DFT results

[DFT-HSE06] Ce5Si3 (I4/mcm, No. 140): average DOS within approximately ±0.4 eV of the Fermi level = 0.826 states/eV per atom, spin polarisation near the Fermi level = 33.59 %, highest spin moment of any atom = 0.989 Bohr magnetons
[DFT-r2SCAN] Ag8As (I4/mmm, No. 139): unit-cell edge length a = 8.766 Å, unit-cell parameter c = 4.091 Å, density = 9.909 g cm⁻³, average nearest-neighbor distance = 2.897 Å, closest atom–atom distance = 2.893 Å
[vdW-DF-cx] IrBiO4 (P2_1/c, No. 14): average DOS within approximately ±0.4 eV of the Fermi level = 0.553 states/eV per atom
[r2SCAN+SOC] (10-10)-oriented Fe5Si surface (P-3m1, No. 164), 6.8 Å thick layer: average DOS within approximately ±0.2 eV of the Fermi level = 0.600 states/eV per atom, highest spin moment of any atom = 2.831 Bohr magnetons, max. abs. orbital moment on a single atom = 0.049 Bohr magnetons
[HISS] AgInP2Se6 (P-31c, No. 163), sheet, 4-layer: conduction band minimum below the vacuum level = 4.4 eV
[DFT-r2SCAN] ScNb2Rh9 (P4/mmm), Pt substituting for Rh (site 4 of 4), 11.1% Pt: unit-cell edge length a = 3.879 Å, unit-cell parameter c = 11.70 Å, average distance from the dopant site to its 12 nearest neighbors = 2.762 Å, ΔV/V (per-atom volumes) = 0.674 %
[PET-OMAD-S (machine-learned potential)] Ta2Nb3Mo (Amm2, No. 38): S-wave velocity of the polycrystalline material = 1.618 km s⁻¹, Debye characteristic temperature from elastic data = 211.8 K
[r2SCAN+SOC] Ba2Al3 (P-1, No. 2), neutral Al-site vacancy (V_Al) (site 2 of 2), 30-site supercell: average DOS within approximately ±0.4 eV of the Fermi level = 0.564 states/eV per atom
[r2SCAN+rVV10] Rh2PdSn (I4/mmm), (100) surface, 6.1 Å film: work function φ = 4.8 eV
[DFT-r2SCAN] RbSr2TaO5 (Immm, No. 71): mean atomic volume = 16 Å3/atom
[AM05] ZrPd2O6 (P-31m), (11-20) surface, 10.2 Å film: ionisation energy = 6.4 eV
[DFT-HSE06] Al7P5Sb2 (Cm, No. 8), Pb incorporated on the Al sublattice (Pb_Al) (site 1 of 7), site fraction 1/21: theoretical highest occupied to lowest unoccupied eigenvalue gap = 0.000 eV, highest spin moment of any atom = 0.111 Bohr magnetons
[DFT-r2SCAN] (100)-oriented Sr2BeP2 surface (Cmc2_1, No. 36), 3.9 Å thick layer: average nearest-neighbor distance = 2.346 Å, geometric slab thickness excluding atomic radii = 4.557 Å, closest atom–atom distance = 1.956 Å
[PET-OMat-S (machine-learned potential)] In2GaSb3 (Imm2, No. 44) (remark: without LO-TO splitting): maximum zone-center phonon frequency (no LO-TO splitting) = 191 cm^-1
[MACE-MPA-0 (machine-learned potential)] YAg5Al7 (C2, No. 5), neutral Ag-site vacancy (V_Ag) (next to 4 Ag and 6 Al), 26-atom simulation cell, with respect to the elemental phases: formation enthalpy = 0.7 eV
[r2SCAN+D3(BJ)] In3GaAl2N6 (C2), (100) surface, 9.9 Å film: ionisation energy = 5.3 eV
[HISS+SOC] ZrTaN3 (Pnma), (100) surface, 11.4 Å film: conduction band minimum below the vacuum level = 5.0 eV
[DFT-HSE06] MnAlSi (Pnma), Ga substituting for Al, 1 in 8: theoretical largest gap near EF = 1.960 eV, theoretical highest occupied to lowest unoccupied eigenvalue gap = 1.960 eV
[r2SCAN+D3(BJ)] Zr2TiVS8 (P-3m1, No. 164): highest spin moment of any atom = 1.262 Bohr magnetons
[rVV10] ZrTiTe4 (P2/m, No. 10), Na incorporated on the Zr sublattice (Na_Zr), site fraction 1/4: unit-cell edge length a = 6.571 Å, cell length b = 3.939 Å, unit-cell parameter c = 6.922 Å, average distance from the dopant site to its 6 nearest neighbors = 3.046 Å, ΔV/V (per-atom volumes) = 0.524 %
[DFT-r2SCAN] Al5P4Sb (I-4, No. 82), neutral Sb-site vacancy (V_Sb), 40-site supercell: total spin moment ms of the cell = 1 Bohr magnetons, highest spin moment of any atom = 0.064 Bohr magnetons
[AM05] La2NiGaSi2 (Imm2), (100) surface, 8.3 Å film: average DOS within approximately ±0.2 eV of the Fermi level = 0.652 states/eV per atom
[DFT-HSE06] SrBi2O4 (C2/m, No. 12), P incorporated on the O sublattice (P_O) (site 2 of 4), site fraction 1/16 (remark: doubtful): theoretical largest gap near EF = 1.445 eV
[DFT-r2SCAN] (001)-oriented Zr2O surface (P4_2/mnm, No. 136), 8.1 Å thick layer: average DOS within approximately ±0.2 eV of the Fermi level = 0.835 states/eV per atom